Within RPBE, ordered Ni2Ge0.25Si0.75 (Pm, No. 6) (remark: doubtful: it includes the strain energy of another functional's geometry) is found to have an energy of formation of -0.43 eV per atom.

NiFe3B2 (Fmm2, No. 42) (strained +2.25% in shear between [001] and [100]) was studied in GGA-PBEsol, where its mean distance to the nearest neighbour equals 2.118 Å, its shortest distance from Ni to its first shell of neighbours equals 2.130 Å and its longest distance from Ni to its first shell of neighbours equals 2.687 Å.